Crystal	Symmetry	Case	Theory	Remark	Result
SrF2(111) surface	-	reaction Sr(Me2amd)* + F* → Sr vacancy + SrF(Me2amd)(g) (Me2amd = N,N'-dimethylacetamidinate) at a top Sr atom (originally bonded to 7 F), 1.29 nm² cell	r2SCAN+rVV10	not checked against measurements	energy change on desorption of the etch product 5.79 eV
intermediate in the aqueous oxidation of the Si-Si bond of SiH2(OH)-SiH2SiH3 (a cluster model of silicon) by HO2⁻	-	3 further explicit waters, etchant at 1 mol/L, multistep oxidation; at this point: adduct	ωB97M-V/SMD//B3LYP-D4	-	Wiberg bond index of the Si–Si bond to the leaving group 0.91; central Si atomic charge (IAO) 0.89 e; IAO charge q(Si) of the leaving atom 0.11 e
gas-phase ion-pair dissociation e⁻ + WF4Cl2 → WF3Cl2⁺ + F⁻ + e⁻	-	-	PBE0-D3(BJ)//ωB97X-D3(BJ)	not checked against measurements	reaction threshold energy from thermochemistry at 0 K 9.80 eV
isolated Ga adatom on the clean p(2×2) buckled-dimer Si(100) surface	-	-	transition-state theory on r2SCAN+rVV10	this method missed its lab check on barriers; may depend on the cell and k-mesh	adatom hop rate per path along the second-easiest diffusion direction at 25 °C 9000 s⁻¹; adatom hop rate per path along the second-easiest diffusion direction at 100 °C 540000 s⁻¹; adatom hop rate per path along the second-easiest diffusion direction at 250 °C 5.8e+07 s⁻¹; adatom hop rate per path along the second-easiest diffusion direction at 400 °C 7.7e+08 s⁻¹
gas-phase dissociation In(acac)3 → In(acac)2 + acac	-	acac: acetylacetonato	B2GP-PLYP-D3(BJ)//ωB97X-D3(BJ)	not checked against measurements	bond strength (BDE, 0 K) 4.01 eV
a-InZnO (In:Zn = 5:1)	-	In atom (neighbours O at 2.15, 2.16, 2.18, 2.20, 2.22 and 2.27 Å; nearest metal In at 3.04 Å; 5.94 Å from the defect) at an O vacancy holding one H (charge 0; as H on metal; the missing O was bonded to 3 In and 1 Zn; nearest metals Zn at 2.1 Å, In at 2.1 Å, In at 2.2 Å, In at 2.4 Å and In at 3.4 Å)	HSE06 on r2SCAN geometries	a learned potential made the glass; it may ionize in a larger cell; this form is never the stable one in HSE06	s-projected atomic spin population (PAW sphere) 0.002 electrons; p-projected spin density integrated over the atomic PAW sphere 0.000 electrons; d spin density integrated over the atom's PAW sphere 0.000 electrons
HCOOH(a) → HCOO(a) + H(a) on the Mo(110) surface with a preadsorbed fluorine density of 10.7 atoms/nm²	-	1.12 nm² cell	harmonic transition-state theory on optB88-vdW//rev-vdW-DF2	the same calculation in rev-vdW-DF2 missed its lab check on clean surfaces' barriers; the layer rearranges into a higher form than its reference, and a lower one may exist; the layer has a lower arrangement that the search missed; the barrier may be too high, as the path starts above the reactants' lowest state	log10(k1/s⁻¹), forward step, T = 200 °C 6.7; log10(k1/s⁻¹), forward step, T = 300 °C 8.0; log10(k1/s⁻¹), forward step, T = 400 °C 8.9; log10(k_rev/s⁻¹) at 300 °C, per site at unit coverages -1.1
reaction Rh(MeCp)* + O* → Rh* + cyclo[C(CH3)(O)CHCHCHCH]* on Rh(111)	-	-	optB88-vdW//rev-vdW-DF2	this method puts whole depositions too far uphill	energy of reaction with all species adsorbed separately 1.16 eV
beta-Si3N4	-	N self-interstitial, charge -1, C1 symmetry, local vibrational mode: the highest of 2 found about its light atoms, in a phonon gap	r2SCAN meta-GGA	the structure may be metastable in r2SCAN; the defect has a further local mode, which wasn't calculated	fractional contribution of the defect's nitrogen atom to the kinetic energy of the mode 0.29; modal KE fraction (N neighbor, 1.54 Å from defect N) 0.25; fractional contribution to the mode kinetic energy from a Si atom in the neighbourhood of the defect 0.10; fractional contribution to the mode kinetic energy from a N atom in the neighbourhood of the defect 0.08; kinetic energy fraction of the mode localized on a Si neighbor at 1.70 Å from the defect N 0.06; vibration angle of the defect's N atom with respect to the c-axis 75 °
the reaction AlH(CH3)Br* → AlHBr* + CH3* on Al-terminated Al3Ta(110)	-	-	rev-vdW-DF2	-	breaking Al-C bond distance at the TS 2.70 Å; imaginary frequency of the transition state (magnitude, rigid slab) 14 1/cm; q_Bader(ads) at the TS -0.96 e; zero-point energy correction to the forward activation energy -0.03 eV
wet-etch step in which aqueous NH2OH, reacting through its O, breaks the Si-O bond of Si(OH)2F-OSi(OH)3 (cluster model for SiO2)	-	3 further explicit waters, etchant at 1 mol/L, associative path	LC-ωPBE-D3(BJ)/SMD//B3LYP-D4	this method missed its lab check; in ωB97M-V/SMD it lies below a neighboring minimum, so is no barrier from that side	TS2 free energy vs. free reactants (3 H transfers, 25 °C) 65.9 kJ mol⁻¹
Si(CH3)3(OH)(ads) → Si(CH3)3(ads) + OH(ads) on Ru(0001)	-	-	RPBE//rev-vdW-DF2	-	barrier height from the adsorbed reactant to the transition state 1.47 eV; Ea,app (from the gas-phase reactant) 1.55 eV
Lu adatom on Al-terminated L12 Al3Lu(110)	-	ideal cut, lowest-energy termination	r2SCAN meta-GGA	not checked against measurements; its lowest form is Lu on Al's site plus Al adatom; a lower path may exist; uses lower magnetic states in which it wasn't relaxed; this ideal face wouldn't be stable in equilibrium	hTST prefactor for jumps in the [001] direction 17 THz; magnitude of the imaginary phonon frequency at the diffusion saddle point, along [001] 1.8 THz
an interstitial N2 molecule in amorphous In-Ga-Zn oxide (In:Ga:Zn = 3:1:1)	-	at a site beside a void where it rests at charge 0 as an N2 molecule, with N bonded to no metal, and N bonded to no metal, Fermi level at the conduction band minimum, against N2 gas	HISS	a learned potential made the glass; not checked against measurements; without dispersion; one site in one model	E^f (q = 0) 0.25 eV
wurtzite AlN with 4.17% Mg and 2.08% Ta on the cation sublattice	-	stress-free, one quasi-random Al45Mg2TaN48 cell	r2SCAN+rVV10	not checked against measurements	unit-cell parameter a 3.123 Å; c lattice parameter 4.985 Å
gas-phase reaction B(iBu)Cl2 → BCl2 + iBu	-	-	a collision-limit estimate on r2SCAN-D4//PBE0-D3(BJ)	not checked against measurements	log10 of an upper bound on the high-pressure rate constant in s⁻¹ at 200 °C -23.9; log10 of an upper bound on the high-pressure rate constant in s⁻¹ at 300 °C -16.3; log10 of an upper bound on the high-pressure rate constant in s⁻¹ at 400 °C -10.9
gaseous CClBr2	-	name: dibromochloromethyl radical	ωB97M-V//ωB97X-D3(BJ)	-	proportion of C 2p character in the vertically ionised molecular orbital 46 %; proportion of Br 4p character in the vertically ionised molecular orbital 31 %; proportion of Cl 3p character in the vertically ionised molecular orbital 14 %; fraction of the orbital vacated by vertical ionization not spanned by the occupied free-atom shells 5 %; root-mean-square radius of the orbital emptied on vertical ionisation 1.8 Å
a-GaZnO (Ga:Zn = 1:5)	-	Zn atom (bonded to 4 O; 3.73 Å from the defect) at an O vacancy holding one H (charge -1; as H on metal; the missing O was bonded to 4 Zn; nearest metals Zn at 1.7 Å, Zn at 2.1 Å, Zn at 2.2 Å, Zn at 2.7 Å and Ga at 3.1 Å)	r2SCAN meta-GGA	such values missed their lab check; a learned potential made the glass; it may ionize in a larger cell; metals trap two of the electrons, and in HSE06 such forms are almost never as stable as charge +1	⁶⁷Zn quadrupole coupling C_Q (eQV_zz/h) 32.4 MHz; electric field gradient asymmetry parameter 0.13
amorphous MoO3, OH coverage 4.1 nm⁻² (native MoOx model)	-	reaction OH* + AcOH → OAc* + H2O (AcOH = acetic acid), 1.46 nm² cell	HSE06-D3(BJ)//r2SCAN+rVV10	r2SCAN+rVV10 missed its lab check on barriers; a lower path may exist; one patch of a glass that a learned potential made	activation energy Ea referenced to the adsorbed state 0.62 eV; transition-state energy relative to the separated reactants -0.30 eV
amorphous Hf2Si2O5N2	-	reaction Si-N + NH3 → Si-NH2 + H-N of one molecule with one Si-N bond, at one 1.7 Å bond picked as typical, with the attacked Si bonded to 2 O and 2 N, and the leaving N to 3 Si at angles of 122° and 123° to the bond	r2SCAN+rVV10	barely checked against measurements; a learned potential made the glass; probably about 0.2 eV too low, to judge by coupled cluster on molecules; the search is unsure in glasses with a metal; the attacked bond doesn't fully break; a higher saddle may lie on the way	energy of the transition state with respect to the separated reactants (free molecule and glass) 2.03 eV
monoclinic HfO2	P21/c, #14	Sc-for-Hf substitution adjacent to a C-for-O substitution, charge +3, at a 3-fold site of O, C1 symmetry, local vibrational mode: the highest of 3, mainly a stretch of O-C	r2SCAN meta-GGA	-	fractional contribution of the defect's carbon atom to the kinetic energy of the mode 0.63; fraction of the mode's kinetic energy on one O atom 1.32 Å from the defect C atom 0.29; fraction of the mode's kinetic energy on one O atom 1.35 Å from the defect C atom 0.07
Pd_ad on free-standing monolayer PdSe2 (pentagonal)	-	-	r2SCAN+rVV10	not checked against measurements	binding energy of the free neutral atom to the sheet (positive if bound) 2.96 eV
(CH3)3CNH2* → (CH3)3CNH* + H* on the Mo/Si-terminated (110) surface of tetragonal MoSi2	-	-	RPBE//rev-vdW-DF2	not checked against measurements	energy of reaction with all species adsorbed separately 0.54 eV
amorphous 5:1:6 indium-gallium-zinc oxide	-	Zn atom (bonded to 4 O at 1.93 to 2.09 Å), defect-free, quenched sample 1	r2SCAN meta-GGA	such values missed their lab check; a learned potential made the glass	⁶⁷Zn quadrupole coupling C_Q (eQV_zz/h) 10.5 MHz; electric field gradient asymmetry parameter 0.45